Calculated properties

substitutional Ru at the Ti site 1.3 Å below the Al-terminated Al3Ti(110) surface
functional: rev-vdW-DF2
remark: this method missed its lab check on pure metals
energy to replace one titanium atom with ruthenium using the elemental solids as reservoirs: -0.13 eV
segregation energy ΔE_seg referenced to a like site 4.0 Å beneath the surface (negative values favour this site): -0.01 eV

Cu in place of one Mo atom 4.0 Å below the stepped Mo(321) surface
functional: r2SCAN+rVV10 on rescaled rev-vdW-DF2 geometries
remark: the same calculation in rev-vdW-DF2 missed its lab check on pure metals
energy to replace one molybdenum atom with copper using the elemental solids as reservoirs: 1.18 eV

Pt in place of one Pd atom 1.9 Å below the Pd(100) surface
functional: r2SCAN+rVV10 on rescaled rev-vdW-DF2 geometries
remark: the same calculation in rev-vdW-DF2 missed its lab check on pure metals
energy to replace one palladium atom with platinum using the elemental solids as reservoirs: -0.09 eV
segregation energy ΔE_seg referenced to a like site 3.9 Å beneath the surface (negative values favour this site): 0.02 eV

substitutional Ti at the Rh site 4.3 Å below the Al/Rh-terminated RhAl(110) surface
functional: RPBE on rescaled rev-vdW-DF2 geometries
remark: the same calculation in rev-vdW-DF2 missed its lab check on pure metals
energy to replace one rhodium atom with titanium using the elemental solids as reservoirs: 2.32 eV

substitutional Br at the Ir site 4.4 Å below the Al/Ir-terminated IrAl(110) surface
functional: RPBE on rescaled rev-vdW-DF2 geometries
remark: the same calculation in rev-vdW-DF2 missed its lab check on pure metals
substitution energy ΔE_sub (Br source: HBr gas minus 0.5 H2, Ir sink: solid Ir): 6.46 eV

S in place of one Si atom in the top plane of the Si-terminated tetragonal MoSi2(112) surface, S relaxes off the site
functional: BEEF-vdW on rescaled rev-vdW-DF2 geometries
remark: the same calculation in rev-vdW-DF2 missed its lab check on pure metals
substitution energy of S for Si (S referenced to gas-phase H2S minus H2, Si to solid Si): -0.59 eV
segregation energy ΔE_seg referenced to a like site 4.4 Å beneath the surface (negative values favour this site): -1.70 eV

substitutional As at the Mo site 0.6 Å below the Si-terminated Mo3Si(110) surface, off-site relaxation of As
functional: rev-vdW-DF2
remark: this method missed its lab check on pure metals
substitution energy of As for Mo (As referenced to gas-phase AsH3 minus 3/2 H2, Mo to solid Mo): -0.26 eV
segregation energy ΔE_seg referenced to a like site 4.1 Å beneath the surface (negative values favour this site): -1.20 eV

Cu in place of one Al atom 2.1 Å below the Al/Ru-terminated RuAl(110) surface
functional: RPBE on rescaled rev-vdW-DF2 geometries
remark: the same calculation in rev-vdW-DF2 missed its lab check on pure metals
energy to replace one aluminum atom with copper using the elemental solids as reservoirs: 2.19 eV
segregation energy ΔE_seg referenced to a like site 4.2 Å beneath the surface (negative values favour this site): 0.02 eV